First-principles data

crystal  functional  interfacial energy [J m-2]
Zn/O-terminated diamond(111) interface  r²SCAN  -2.66